Simulation summary

| formula | space group | system | theory | remark | result |
|---|---|---|---|---|---|
| β-Si₃N₄(0001) slab capped with 6.0 OH/nm² and 6.0 NH/nm² | - | etch step (*N)2(*NH)Si(OH) + HF(g) → (*N)(*NH)SiF(OH) + *NH (HF breaking the Si-N back bond (to *N), with a neighbouring group of the surface as the proton's relay), lateral cell size: 1.50 nm² | r2SCAN+rVV10 | the surface is metastable, as it has a lower form; charges from the smooth valence density | net charge of the gas-derived atoms from Bader analysis of the adsorbed product state -0.20 e |
| non-crystalline SiO₂ with 4.1 surface OH groups per square nanometer | - | reaction O-H* + WF6 → O-WF5* + HF at a full inhibitor layer of bis(dimethylamino)dimethylsilane (bound by SiMe2(NMe2)2 + H* → SiC4H12N* + C2H7N; 2.1 per nm²), less one molecule per cell,, supercell area 1.45 nm², p_gas = 10 Pa | transition-state theory on r2SCAN+rVV10 | not checked against measurements; one patch of a glass that a learned potential made; the reference layer relaxed to a lower form; the slab has a lower form; with estimated vibrations | Arrhenius activation energy for reaction from the adsorbed state (400 °C) 0.78 eV; log10 A (s⁻¹), reaction from the adsorbed state, 400 °C 11.2; common logarithm of the forward reaction rate coefficient (per second, from the adsorbed state) at 400 °C 5.4; log10 of the back-reaction rate constant in s⁻¹ at 400 °C 11.0; log10 of the reaction probability at 400 °C -7.8 |
| monoanion [Si(C₂O₄)(OH)₃]⁻ in water solution | - | trigonal bipyramidal, singlet, ligand bound by 2 carboxyl O; ligand, in any protonation state: oxalate | ωB97M-V/SMD//B3LYP-D4 with no outer waters | - | highest occupied MO energy -10.278 eV; LUMO energy (may be a diffuse state) 0.764 eV; continuum-model energy of solvation -255.7 kJ/mol; μ (center-of-mass origin) 8.38 D |
| P42/nmc tetragonal ZrO₂, Y on 6.25% of cation sites, compensating O vacancies on 1.56% of O sites | - | -1% biaxial strain relative to the polar phase's (001) plane, lowest-energy orientation for this phase, one Zr₃₀Y₂O₆₃ SQS cell | r2SCAN+rVV10 | - | mass density ρ 6.059 g/cm^3; effective IR-active phonon frequency 233 cm⁻¹ |
| EtOH adsorbed on bare amorphous InGaZnO4 | - | adsorbed without dissociation, 0.86/nm² | r2SCAN+rVV10 | one small patch, and a learned potential made the glass | adsorbate charge state from Bader charge analysis (net charge, electron gain negative) 0.04 e; adsorption-induced change in vacuum level, ΔE_vac -0.80 eV |
| monoclinic As2Se3 | P21/c | C on Se's site, on the 4e site with 2 As neighbours at a mean 2.41 Å, in the growth that favours it most, with chemical potentials relative to the elements of 0 eV for C and -0.23 eV for Se | r2SCAN+rVV10 with HSE06 band edges | a lower state may be missing; not checked against measurements | ΔEf(q = 0) with the Fermi energy at the VBM 2.86 eV; ΔEf(q = -1) with the Fermi energy at the VBM 4.65 eV; ΔEf(q = -2) with the Fermi energy at the VBM 5.99 eV; defect formation energy E^f for a mid-gap Fermi level 2.86 eV |
| Ga₂O₃ (amorphous) | - | Ga atom (bonded to 5 O; to 4 O without the defect; 2.97 Å from the defect) at interstitial H (charge -1; as a hydroxyl; nearest metals Ga at 2.5 Å, Ga at 2.5 Å, Ga at 2.8 Å, Ga at 3.0 Å and Ga at 3.0 Å) | HSE06 on r2SCAN geometries | such values missed their lab check; a learned potential made the glass; metals trap two of the electrons, and in HSE06 such forms are almost never as stable as charge +1; includes a lasting rearrangement of the glass; the sign means little, as η is near 1 | C_Q (e²qQ/h) of ⁷¹Ga -18.6 MHz |
| scission of surface-bound CCCC into surface-bound CCC and a carbon adatom on Rh(211) | - | - | RPBE//rev-vdW-DF2 | not checked against measurements | reaction energy relative to isolated adsorbed species, without coadsorbate interactions -0.33 eV |
| hydrogen interstitial in the subsurface region of Al₃Ta(110) (Al-terminated) | - | hydrogen overlayer of 10.0 atoms/nm² (7 per cell), most loosely bound atom at its most stable interstitial site 2.15–5 Å deep, others left adsorbed | rev-vdW-DF2 | this method missed its lab check on pure metals | relative energy vs. surface H 0.72 eV |
| the gas-phase ion-pair formation e⁻ + TiCpCl → TiCp⁺ + Cl⁻ + e⁻ | - | - | ωB97M-V//ωB97X-D3(BJ) | not checked against measurements | thermodynamic threshold energy at 0 K 7.37 eV |
| gallium(III) phosphide (GaP) | F4̄3m | Zr_Ga at the (111) CTB, rotation twin, q = +1 | r2SCAN (VASP) | - | QTAIM charge of Zr in the site adjacent to the fault plane 1.8 e; closest zirconium–phosphorus contact at the position nearest the plane of the fault 2.501 Å; off-site shift Δr(Zr) at the site closest to the fault 0.02 Å; Bader charge on Zr in the bulk-like region far from the fault 1.8 e; shortest nearest-neighbour distance d(Zr–P) at a site remote from the fault 2.510 Å; distance of the Zr atom from its ideal site in the bulk-like region far from the fault 0.01 Å |
| cyclo[CH₂CH₂CH₂CH₂CH₂](a) → cyclo[CH₂CH₂CH₂CH₂CH](a) + H(a) step on a CoSi₂(111) slab with Si termination | - | - | RPBE//rev-vdW-DF2 | the reactant is unbound in this method, so this means little | activation barrier relative to the adsorbed reactant 1.35 eV |
| Si0.5Ge0.5(100), with OH on each dimer's Si and H on its Ge, on alternate sides of the row | - | reaction Ge-H* + aniline → Ge-NHPh* + H2, supercell area 1.22 nm², p_gas = 10 Pa | transition-state theory on r2SCAN+rVV10 | this method missed its lab check on sticking probabilities; one random arrangement of the alloy; with estimated vibrations | log10 A (s⁻¹), reaction from the adsorbed state, 250 °C 12.0; common logarithm of the forward reaction rate coefficient (per second, from the adsorbed state) at 250 °C -4.3 |
| indium-doped wurtzite AlN (16.7% of cation sites) with dopants filling consecutive basal planes in turn | - | no applied stress or strain, modeled with an Al₄₀In₈N₄₈ cell | HSE | - | ε⊥^S (static, E ⊥ c) 8.39; low-frequency dielectric constant for E ∥ c, clamped cell 9.48 |
| H atom transfer from adsorbed CH₃CHCH₂ to the Si-terminated C54-TiSi₂(111) surface, leaving CH₃CHCH* | - | - | rev-vdW-DF2 | - | carbon-hydrogen distance in the activated complex (bond being broken) 1.67 Å; imaginary frequency of the transition state (magnitude, rigid slab) 920 cm⁻¹; net charge on the adsorbate at the saddle point (Bader partitioning) -1.41 e; zero-point energy contribution to the forward activation barrier -0.16 eV |
| elementary step NBN* + * → BN* + N* on Mo(321) | - | - | rev-vdW-DF2 | - | nitrogen-boron distance in the activated complex (bond being broken) 2.19 Å; imaginary frequency of the transition state (magnitude, rigid slab) 238 cm⁻¹; net charge on the adsorbate at the saddle point (Bader partitioning) -2.17 e; zero-point energy contribution to the forward activation barrier -0.04 eV |
| fluorinated hexagonal wurtzite (P6_3mc) ZnO(101̄0) with 11.9 F/nm² | - | reaction Zn* + 2 F* + 2 N2H4(g) → Zn vacancy + ZnF2(N2H4)2(g) at a top Zn atom (originally bonded to 4 F and 1 O), in-plane supercell area: 1.34 nm2 | rev-vdW-DF2//r2SCAN+rVV10 | not checked against measurements; the surface is metastable, as it has a lower form | overall reaction energy per atom removed 0.30 eV |
| ion-pair production in the gas phase (e + (CH₂SiH₃)₂ → SiH₃CH₂CH₂⁺ + SiH₃⁻ + e) | - | parent molecule: 1,4-disilabutane | PBE0-D3(BJ)//ωB97X-D3(BJ) | not checked against measurements | thermodynamic threshold energy at 0 K 9.14 eV |
| (Al, Nb) co-doped monoclinic HfO₂ (P21/c) with 12.5% Al and 12.5% Nb on the cation sites | - | stress-free, Hf₂₄Al₄Nb₄O₆₄ SQS supercell, one configuration | HSE | not checked against measurements | calculated band gap (counting any defect levels) 4.58 eV |
| (1̄11)-oriented monoclinic HfO₂ after surface hydroxylation (2.3 × 10¹⁴ terminal and 2.3 × 10¹⁴ bridging OH groups/cm²) | - | N atom (in C4H12NSi; bonded to 2 C and Si, and to Hf of the surface) of the adsorbed product of the step O-H* + SiMe2(NMe2)2 → O-SiMe2(NMe2)* + HNMe2, areal coverage of 0.76 per square nanometer | HSE06 ΔSCF on r2SCAN+rVV10 geometries | its lab check passed, but had no case like this; the product may have lower forms | N 1s BE (vs. E_vac of the adsorbate-free surface, one-point calibration to experiment) 404.06 eV |
| LaPd₅ | P6/mmm | r2SCAN lattice parameters and atomic positions | LAK | - | G/A (ballistic) across (0001) 0.694 ×10¹⁵ S/m²; G/A (ballistic) across (101̄0) 0.509 ×10¹⁵ S/m²; G/A (ballistic) across (112̄0) 0.519 ×10¹⁵ S/m²; G/A (ballistic) across (101̄1) 0.682 ×10¹⁵ S/m² |
| aluminum arsenide (AlAs) | - | - | r2SCAN + 3- and 4-phonon and isotope scattering | not checked against measurements | mode-averaged phonon scattering rate at 300 K for a frequency of 0.5 THz 0.89 ns⁻¹; mode-averaged phonon scattering rate at 300 K for a frequency of 1 THz 3.3 ns⁻¹; mode-averaged phonon scattering rate at 300 K for a frequency of 1.5 THz 4.8 ns⁻¹; mode-averaged phonon scattering rate at 300 K for a frequency of 2 THz 7.1 ns⁻¹; mode-averaged phonon scattering rate at 300 K for a frequency of 3 THz 18 ns⁻¹; mode-averaged phonon scattering rate at 300 K for a frequency of 4 THz 55 ns⁻¹ |
| gaseous Fe(C2H4)(CO)3 | - | name: tricarbonyl(ethylene)iron | r2SCAN-D4//ωB97X-D3(BJ) | not checked against measurements; the double hybrid and the other functionals disagree | first VDE of the corresponding monoanion 2.71 eV |
| the reaction TiNF2* + H* → TiNF* + HF* on N/Ti-terminated TiN(100) | - | - | RPBE//rev-vdW-DF2 | freeing the products takes more than this barrier; a reactant or product has no intact minimum | barrier height from the separately adsorbed reactants 2.02 eV |